Q: What does SCAN+rVV10 give for Sc2Ni9Ga (space group P4/mmm)?
A: The density of states within about 0.4 eV of the Fermi level is 0.603 states/eV per atom, the spin polarisation near the Fermi level is -50.72 % and the largest spin moment on one atom is 0.426 μB.

Task: estimate the r2SCAN+D3(BJ) result for Sb3AsS3 (space group R-3m).
Answer: density of states within about 0.4 eV of the Fermi level 0.090 states/eV per atom

Q: What does HSE12s give for ZrMn6GaPb5 (space group P-6m2) (remark: not the ground state)?
A: The density of states within about 0.4 eV of the Fermi level is 0.415 states/eV per atom, the spin polarisation near the Fermi level is -20.08 % and the largest spin moment on one atom is 4.502 μB.

Task: estimate the PBEsol result for Si2AsP (space group Amm2) (lattice parameters set to Ge2AsP values).
Answer: density of states within about 0.4 eV of the Fermi level 0.232 states/eV per atom

Q: What does PBEsol give for HfZr2Hg3 (space group I4/mmm) (lattice parameters set to HfZr2Zn3 values) (remark: doubtful: the average over energy may be far from the value at the Fermi level itself, and can even change the other way)?
A: The density of states within about 0.4 eV of the Fermi level is 0.688 states/eV per atom.

Q: What does LDA give for C14H10N4S4 (space group C2/m) (uniaxial strain ε = -3.6% along [001])?
A: The density of states within about 0.4 eV of the Fermi level is 0.172 states/eV per atom.

Task: estimate the GAM result for La2Co2NiPt (space group Pmma) (Pmma order with 100% unlike pairs).
Answer: density of states within about 0.4 eV of the Fermi level 0.999 states/eV per atom, spin polarisation near the Fermi level -46.81 % and largest spin moment on one atom 1.566 μB

Q: What does r2SCAN+SOC give for CoIn2 (space group Fddd) (uniaxial strain ε = +0.75% along [001]) (remark: doubtful: the average over energy may be far from the value at the Fermi level itself, and can even change the other way)?
A: The density of states within about 0.4 eV of the Fermi level is 0.866 states/eV per atom.

Task: estimate the PBEsol result for CaLaGdCu6 (space group P6/mmm).
Answer: density of states within about 0.4 eV of the Fermi level 0.733 states/eV per atom, spin polarisation near the Fermi level -16.78 %, highest zone-centre vibration of the computed cell 229.8 cm⁻¹, largest spin moment on one atom 7.048 μB and energy relative to the P-6m2 order -0.532 meV/atom

Q: What does PBEsol give for YRu3AlSn (space group P63/mmc) (+2.4% (0001) biaxial strain)?
A: The density of states within about 0.4 eV of the Fermi level is 1.113 states/eV per atom, the energy relative to the unstrained cell is 14.79 meV/atom and the mean in-plane stress, positive in tension is 5.520 GPa.

Q: What does N12 give for BaIrAlO6 (space group P-31m)?
A: The density of states within about 0.4 eV of the Fermi level is 0.760 states/eV per atom, the spin polarisation near the Fermi level is -0.50 %, the largest spin moment on one atom is 0.117 μB and the energy relative to the P312 order is 197.6 meV/atom.

Q: What does PBEsol give for TaPd9Ga2 (space group P4/mmm)?
A: The density of states within about 0.4 eV of the Fermi level is 0.473 states/eV per atom.

Task: estimate the OFR2 result for TaNbW2Ru4Co8 (space group I4mm).
Answer: density of states within about 0.4 eV of the Fermi level 0.875 states/eV per atom

Q: What does optPBE-vdW give for Fe5Co4Si3 (space group Imm2)?
A: The density of states within about 0.4 eV of the Fermi level is 0.657 states/eV per atom, the spin polarisation near the Fermi level is -25.13 % and the largest spin moment on one atom is 2.664 μB.

Q: What does LDA give for RuMn (space group P4/mmm)?
A: The density of states within about 0.4 eV of the Fermi level is 1.238 states/eV per atom and the largest spin moment on one atom is 1.021 μB.

Task: estimate the r2SCAN+rVV10 result for MoWSi4 (space group P4/nmm) (-1% (001) biaxial strain).
Answer: density of states within about 0.4 eV of the Fermi level 0.087 states/eV per atom

Q: What does PBEsol give for Hf8Ru3Zn (space group P4/mmm)?
A: The density of states within about 0.4 eV of the Fermi level is 0.844 states/eV per atom, the shear modulus (Hill average) is 74.68 GPa, the Young's modulus (Hill average) is 192.0 GPa, the elastic constant C11 is 274.3 GPa, the elastic constant C12 is 92.56 GPa and the elastic constant C13 is 105.5 GPa.

Q: What does r2SCAN give for AgBiSb2Te4 (space group Fmmm)?
A: The density of states within about 0.4 eV of the Fermi level is 0.439 states/eV per atom.

Task: estimate the PBEsol result for Cu4As6N12O (space group I-43m).
Answer: density of states within about 0.4 eV of the Fermi level 0.597 states/eV per atom, spin polarisation near the Fermi level -21.32 % and largest spin moment on one atom 0.359 μB

Task: estimate the HISS result for Au7AgCuSn3 (space group Imm2) (uniaxial strain ε = +2.4% along [010]).
Answer: density of states within about 0.4 eV of the Fermi level 0.253 states/eV per atom

Task: estimate the LAK result for ZrTi7Au2Ag2 (space group I4mm).
Answer: density of states within about 0.4 eV of the Fermi level 0.615 states/eV per atom

Task: estimate the TM result for In2Tl2Al3Bi7 (space group R3m).
Answer: density of states within about 0.4 eV of the Fermi level 0.146 states/eV per atom

Q: What does SCAN+rVV10 give for Fe7InCN (space group P4/nmm)?
A: The density of states within about 0.4 eV of the Fermi level is 0.676 states/eV per atom, the spin polarisation near the Fermi level is -59.89 % and the largest spin moment on one atom is 3.159 μB.

Task: estimate the r2SCAN result for Y2Co4SiGe (space group Amm2) (collinear AFM, moments changing sign from one (010) plane to the next).
Answer: density of states within about 0.4 eV of the Fermi level 0.573 states/eV per atom, largest spin moment on one atom 1.285 μB and energy relative to the ferromagnetic start 3.43 meV per Co atom

Task: estimate the HSE06 result for VHf3S4Te4 (space group P3m1) (shear strain of +3.6% between the [11-20] and [0001] directions).
Answer: density of states within about 0.4 eV of the Fermi level 0.172 states/eV per atom, spin polarisation near the Fermi level 19.34 % and largest spin moment on one atom 1.945 μB

Task: estimate the TM result for NpAlGa (space group P6/mmm) (+3.6% (0001) biaxial strain).
Answer: density of states within about 0.4 eV of the Fermi level 1.210 states/eV per atom, spin polarisation near the Fermi level 32.53 % and largest spin moment on one atom 3.843 μB

Task: estimate the SOGGA11 result for ScIn2SiTe2 (space group C2/c) (1 GPa).
Answer: density of states within about 0.4 eV of the Fermi level 0.327 states/eV per atom

Q: What does r2SCAN give for Ba2CoAgN2 (space group Pmmm)?
A: The density of states within about 0.4 eV of the Fermi level is 0.415 states/eV per atom and the largest spin moment on one atom is 1.453 μB.

Q: What does rev-vdW-DF2 give for TiSn2TaSe3S5 (space group Pm)?
A: The density of states within about 0.4 eV of the Fermi level is 0.286 states/eV per atom.

Task: estimate the HSE06 result for WTiSi2C4 (space group P3m1) (P3m1 configuration, 40% heteroatomic pairs) (remark: doubtful: the average over energy may be far from the value at the Fermi level itself, and can even change the other way).
Answer: density of states within about 0.4 eV of the Fermi level 0.182 states/eV per atom

Task: estimate the r2SCAN+D3(BJ)-ATM+SOC result for AgSb2F12 (space group P-1).
Answer: density of states within about 0.4 eV of the Fermi level 0.212 states/eV per atom

Q: What does PBEsol give for Pt4Au2Se3S3 (space group P3m1)?
A: The density of states within about 0.4 eV of the Fermi level is 0.318 states/eV per atom.